First-principles data

1. HfSiO4 (space group I41/amd), interstitial Co: HSE06 (remark: a lower state may be missing; this method missed its lab check on levels) ZPL position for electron capture by a center of charge +2 4.10 eV, relaxation energy for electron capture in charge state +2 1.09 eV, mean phonon energy E<sub>ph</sub> for capture of an electron by the +2 charge state 71 meV, Huang–Rhys factor (lower bound) for electron capture in the +2 charge state 15.2, classical barrier for nonradiative electron capture in the +2 charge state 2.09 eV, luminescence band maximum for radiative capture of an electron by the defect with charge +2 3.02 eV
2. wurtzite beryllium monoxide (space group No. 186), Gd<sub>Be</sub> defect: DD-RSH-CAM (remark: the carriers may be the host's own; this method missed its lab check on levels) E<sub>ZPL</sub> (hole capture, initial charge 0) 9.05 eV, Franck–Condon relaxation energy on hole trapping by the 0 charge state 1.13 eV, avg. phonon energy (h⁺ capture at q = 0) 107 meV, Huang–Rhys factor (lower bound) for hole capture in the 0 charge state 10.6, ΔE<sub>b</sub> (classical, nonradiative hole capture, q = 0) 13.83 eV, free-to-bound emission peak (radiative hole capture, initial q = 0) 7.91 eV
3. monoclinic arsenic(III) telluride, vanadium-on-As substitution, on the 4i site with 6 Te neighbours at a mean 2.87 Å: HSE06 (remark: this method missed its lab check on levels) E<sub>ZPL</sub> (hole capture, initial charge -1) 0.37 eV, Franck–Condon relaxation energy on hole trapping by the -1 charge state 0.10 eV, free-to-bound emission peak (radiative hole capture, initial q = -1) 0.26 eV, emission linewidth at 300 K for hole capture by the -1 charge state 0.17 eV
4. rhombohedral LaAlO3 (space group R-3c), interstitial W: DD-RSH-CAM (remark: a lower state may be missing; the guest may have taken a host atom's site; this method missed its lab check on levels) E<sub>ZPL</sub> (hole capture, initial charge +4) 3.29 eV, Franck–Condon relaxation energy on hole trapping by the +4 charge state 1.12 eV, avg. phonon energy (h⁺ capture at q = +4) 86 meV, Huang–Rhys factor (lower bound) for hole capture in the +4 charge state 13.1, ΔE<sub>b</sub> (classical, nonradiative hole capture, q = +4) 1.05 eV, free-to-bound emission peak (radiative hole capture, initial q = +4) 2.17 eV
5. cubic ordered Ga<sub>0.875</sub>Al<sub>0.125</sub>As (space group No. 216), Fe<sub>Ga</sub> defect, an ordered alloy, on the 24g site with 4 As neighbours at a mean 2.46 Å: DD-RSH-CAM (remark: this method missed its lab check on levels) ZPL position for electron capture by a center of charge 0 1.27 eV, relaxation energy for electron capture in charge state 0 0.09 eV, luminescence band maximum for radiative capture of an electron by the defect with charge 0 1.17 eV, emission bandwidth at 300 K for electron capture by a center of charge 0 0.16 eV
6. cubic ordered Mg<sub>0.125</sub>Zn<sub>0.875</sub>Se (space group No. 216), Ru<sub>i</sub> defect, an ordered alloy: HSE06 (remark: a lower state may be missing; this method missed its lab check on levels) ZPL position for electron capture by a center of charge +2 1.53 eV, relaxation energy for electron capture in charge state +2 0.48 eV, mean phonon energy E<sub>ph</sub> for capture of an electron by the +2 charge state 21 meV, Huang–Rhys factor (lower bound) for electron capture in the +2 charge state 23.1, classical barrier for nonradiative electron capture in the +2 charge state 0.57 eV, luminescence band maximum for radiative capture of an electron by the defect with charge +2 1.05 eV
7. zircon (ZrSiO<sub>4</sub>), Co<sub>i</sub> defect: r2SCAN with HSE06 band edges (remark: a lower state may be missing) ZPL position for electron capture by a center of charge +2 3.66 eV, relaxation energy for electron capture in charge state +2 1.03 eV, mean phonon energy E<sub>ph</sub> for capture of an electron by the +2 charge state 70 meV, Huang–Rhys factor (lower bound) for electron capture in the +2 charge state 14.7, classical barrier for nonradiative electron capture in the +2 charge state 1.68 eV, emission bandwidth at 300 K for electron capture by a center of charge +2 0.68 eV
8. ScAl7N8 (space group Cm), Er on Sc's site, an ordered alloy: DD-RSH-CAM ZPL position for electron capture by a center of charge +1 4.99 eV, relaxation energy for electron capture in charge state +1 0.84 eV, mean phonon energy E<sub>ph</sub> for capture of an electron by the +1 charge state 72 meV, Huang–Rhys factor (lower bound) for electron capture in the +1 charge state 11.7, classical barrier for nonradiative electron capture in the +1 charge state 5.17 eV, luminescence band maximum for radiative capture of an electron by the defect with charge +1 4.16 eV
9. GaAl3P4 (space group P-43m), Zr on Al's site, an ordered alloy: DD-RSH-CAM (remark: this method missed its lab check on levels) E<sub>ZPL</sub> (hole capture, initial charge 0) 1.72 eV, Franck–Condon relaxation energy on hole trapping by the 0 charge state 0.12 eV, free-to-bound emission peak (radiative hole capture, initial q = 0) 1.59 eV, emission linewidth at 300 K for hole capture by the 0 charge state 0.19 eV
10. ordered Hf<sub>0.5</sub>Zr<sub>0.5</sub>O<sub>2</sub> (space group No. 65), Cu<sub>Zr</sub> defect: HSE06 (remark: this method missed its lab check on levels) ZPL position for electron capture by a center of charge -1 3.92 eV, relaxation energy for electron capture in charge state -1 1.07 eV, mean phonon energy E<sub>ph</sub> for capture of an electron by the -1 charge state 72 meV, Huang–Rhys factor (lower bound) for electron capture in the -1 charge state 14.8, classical barrier for nonradiative electron capture in the -1 charge state 1.91 eV, luminescence band maximum for radiative capture of an electron by the defect with charge -1 2.86 eV
11. Ge4SeS3 (space group P-1), Ta on Ge's site, an ordered alloy, on the 2i site with 3 S neighbours at a mean 2.44 Å: r2SCAN+rVV10 with HSE06 band edges ZPL position for electron capture by a center of charge +1 0.92 eV, relaxation energy for electron capture in charge state +1 0.20 eV, mean phonon energy E<sub>ph</sub> for capture of an electron by the +1 charge state 22 meV, Huang–Rhys factor (lower bound) for electron capture in the +1 charge state 9.2, classical barrier for nonradiative electron capture in the +1 charge state 0.64 eV, emission bandwidth at 300 K for electron capture by a center of charge +1 0.25 eV
12. ferroelectric lithium metaniobate, K<sub>i</sub> defect: DD-RSH-CAM (remark: a lower state may be missing; the guest may have taken a host atom's site; this method missed its lab check on levels) E<sub>ZPL</sub> (hole capture, initial charge 0) 5.12 eV, Franck–Condon relaxation energy on hole trapping by the 0 charge state 0.52 eV, avg. phonon energy (h⁺ capture at q = 0) 53 meV, Huang–Rhys factor (lower bound) for hole capture in the 0 charge state 9.8, ΔE<sub>b</sub> (classical, nonradiative hole capture, q = 0) 10.14 eV, free-to-bound emission peak (radiative hole capture, initial q = 0) 4.60 eV
13. stibnite antimony(III) sulfide, Cl<sub>S</sub> defect, on the 4c site with 3 Sb neighbours at a mean 2.75 Å: r2SCAN+rVV10 with HSE06 band edges (remark: this method missed its lab check on levels) E<sub>ZPL</sub> (hole capture, initial charge -1) 1.11 eV, Franck–Condon relaxation energy on hole trapping by the -1 charge state 0.71 eV, ΔE<sub>b</sub> (classical, nonradiative hole capture, q = -1) 0.06 eV
14. α-aluminum trifluoride (space group No. 167), vanadium-on-Al substitution: DD-RSH-CAM (remark: this method missed its lab check on levels) ZPL position for electron capture by a center of charge +1 10.06 eV, relaxation energy for electron capture in charge state +1 1.92 eV, mean phonon energy E<sub>ph</sub> for capture of an electron by the +1 charge state 94 meV, Huang–Rhys factor (lower bound) for electron capture in the +1 charge state 20.5, classical barrier for nonradiative electron capture in the +1 charge state 8.64 eV, luminescence band maximum for radiative capture of an electron by the defect with charge +1 8.14 eV
15. 3R-MoS2 (space group R3m), Ca on Mo's site: r2SCAN+rVV10 with HSE06 band edges E<sub>ZPL</sub> (hole capture, initial charge -2) 0.73 eV, Franck–Condon relaxation energy on hole trapping by the -2 charge state 0.03 eV, emission linewidth at 300 K for hole capture by the -2 charge state 0.10 eV
16. tetragonal ordered In<sub>0.5</sub>Al<sub>0.5</sub>P (space group No. 115), Ir<sub>Al</sub> defect: r2SCAN with HSE06 band edges (remark: a lower state may be missing) E<sub>ZPL</sub> (hole capture, initial charge -1) 1.32 eV, Franck–Condon relaxation energy on hole trapping by the -1 charge state 0.17 eV, avg. phonon energy (h⁺ capture at q = -1) 36 meV, Huang–Rhys factor (lower bound) for hole capture in the -1 charge state 4.7, ΔE<sub>b</sub> (classical, nonradiative hole capture, q = -1) 1.94 eV, emission linewidth at 300 K for hole capture by the -1 charge state 0.24 eV